First-principles data

At the optB88-vdW//rev-vdW-DF2 level, Mo(OH)Cl3* + H* → MoCl3* + H2O* on Mo(110) (remark: this method puts whole depositions too far uphill) shows a reaction energy E_rxn, non-interacting separate adsorbates of 1.87 eV.

At the r2SCAN+rVV10//rev-vdW-DF2 level, C2H2* → 2 CH* on Ru(0001) (remark: not checked against measurements) shows a reaction energy E_rxn, non-interacting separate adsorbates of -0.53 eV.

At the HSE06-D3(BJ)//r2SCAN+rVV10 level, the reaction [C2H3O2]* + Mo(C6H6)2 → [C2H3O2]Mo(C6H6)* + C6H6 at a full inhibitor layer of acetic acid (bound by AcOH + OH* → C2H3O2* + H2O; 3.4 per nm²) on amorphous SiO2 with 4.1 OH per nm² (1.45 nm² cell) (remark: not checked against measurements; a structure isn't fully relaxed; one patch of a glass that a learned potential made; the slab has a lower form) shows a reaction energy from the separated reactants to the separated products of 1.57 eV.